| Formula | Symmetry | System | Functional | Remark | Work function [eV] |
|---|---|---|---|---|---|
| Fe2CoPd3(101) surface | P4/mmm | film 10.3 angstroms in thickness | DFT (PBEsol) | - | 4.53 |
| Co2Hf3Si4 | C2/m | (110) surface, 3.6 Å film | DFT (PBEsol) | - | 3.97 |
| CoPt2Cu(110) surface | P4/mmm | film 5.7 angstroms in thickness | DFT (r2SCAN) | - | 5.13 |
| Ti2TaBi(110) surface | P4/mmm | film 4.9 angstroms in thickness | DFT (PBEsol) | - | 4.29 |
| Ni5Ga4Al | P4/mmm | (110) surface, 6.1 Å film | HSEsol | - | 4.88 |
| BaAuO2(11-20) surface | R-3m | film 4.2 angstroms in thickness | DFT (PBEsol) | - | 4.69 |
| Rh3Sn4(10-11) surface | R-3m | film 10.5 angstroms in thickness | DFT (PBEsol) | - | 4.30 |
| B8 aluminium phosphide(10-10) surface | - | film 9.3 angstroms in thickness | hybrid DFT (HSE06) | - | 5.99 |
| Ni4Cu3Zn(100) surface | I4/mmm | film 7.9 angstroms in thickness | r2SCAN+rVV10 | doubtful: the cells may be in different spin or electronic states, so their differences needn't come from the stated change | 5.02 |
| Hf5In2 | - | film, in (100) orientation,, ≈13-Å-thick layer, film plane {211} in the underlying cubic frame, outermost Hf exchanged for Nb | HSEsol+SOC | - | 3.91 |
| NiAu2In | - | film, in (100) orientation,, ~8 Å thick ({110} of the parent tetragonal lattice) | DFT (PBEsol) | - | 4.80 |
| NaSr3Sb2H(100) surface | Immm | film 7.1 angstroms in thickness | hybrid DFT (HSE06) | doubtful: the run may have ended in a false, metastable or unconverged electronic or spin state | 3.31 |
| Mg5Pd4Sn | P4/mmm | (110) surface, 6.6 Å film | r2SCAN+D3(BJ)-ATM | - | 4.09 |
| Rh3Ni(111) surface | Pm-3m | film 6.4 angstroms in thickness | DFT (r2SCAN) | doubtful | 4.95 |
| RhTeS2(11-20) surface | R-3m | film 5.3 angstroms in thickness | DFT (r2SCAN) | - | 5.06 |
| CaYRhGa(010) surface | Amm2 | film 8.1 angstroms in thickness | HSE12s | - | 3.02 |